Calculated properties

NH₂ adsorbed on the (211) face of rhodium already covered with 1.7 cyclopentadienyl ligands per square nanometer, simulation cell of 1.78 nm² in the surface plane; optB88-vdW//rev-vdW-DF2 (remark: the same calculation in rev-vdW-DF2 missed its lab check on clean surfaces; the search may have missed a lower arrangement of the layer); formation energy ΔEf with respect to gaseous NH₃ and H₂ -0.92 eV
bare W(110), band of the bend of CH bonded to two C and W (mixed with the C-N stretch of NH bonded to C and two W; the 2nd highest in wavenumber of 7 such; 2 modes per cell) at the reacting site after the step aniline → NHPh* + H* (aniline dissociates at a bond to H), 1.1 nm² cell; rev-vdW-DF2 (remark: such values missed their lab check in r2SCAN+rVV10; the product may have lower forms); intensity-weighted mean harmonic frequency 1089 cm^-1
HI adsorbed on bare monoclinic HfO2(-111), coverage 0.76 per nm², intact; r2SCAN+rVV10 (remark: at best metastable, as a reacted form is lower in r2SCAN+rVV10); closest bonding distance of adsorbate I to surface Hf 3.31 Å; largest adsorption-induced change in I-H bond length 0.012 Å
amorphous indium-gallium oxide (1:1 In:Ga), O atom (bonded to 1 In and 2 Ga at 1.83 to 2.24 Å) (the lower in coupling of 2 such), defect-free, melt-quenched sample 7; r²SCAN (remark: such values missed their lab check; a learned potential made the glass); nuclear quadrupole coupling constant C_Q of ¹⁷O 3.72 MHz; EFG tensor asymmetry 0.57
cubic Mo₃Si (trimolybdenum silicide) (Pm3̄n), Hf diffusion via vacancies, substitutional on the Mo site, paired with a Mo vacancy, chemical potentials limited by the elemental phases or spontaneous vacancy formation, competing compounds neglected; r²SCAN (remark: this method missed its lab check; diffusion in real samples may be far faster); Mo-rich activation energy for diffusion via equilibrium vacancies 5.40 eV; Si-rich activation energy for diffusion via equilibrium vacancies 4.96 eV
reaction Ir(Me-amd)(CO)2* → Ir(CO)2* + Me-amd* on Ir(111) precovered with 5.6 CO per nm², 1.61 nm² cell, Me-amd: N,N'-dimethylacetamidinate; r2SCAN+rVV10//rev-vdW-DF2 (remark: the same calculation in rev-vdW-DF2 missed its lab check on clean surfaces' barriers; a lower path may have been missed; DFT didn't follow the whole path); activation energy from the adsorbed reactant 0.72 eV; TS energy vs. gas-phase reactant -2.38 eV
gas-phase addition of HBr to OsO₄ to form OsO₃(OH)Br; r2SCAN-D4//ωB97X-D3(BJ) (remark: not checked against measurements); enthalpy of activation at 298 K (singlet pathway, from separated reactants) 60.5 kJ mol⁻¹
MoP (P-6m2), dissolved In, rich limits set by the pure elements or spontaneous vacancies, ignoring other compounds; optB86b-vdW on r2SCAN geometries (remark: the same calculation in r2SCAN missed its lab check; this route is in doubt); Mo-rich equilibrium activation enthalpy of diffusion via V_Mo, with its most stable site as the zero of energy 7.85 eV; equilibrium activation energy Q for diffusion via Mo vacancies in the P-rich limit, measured from its lowest-energy site 4.43 eV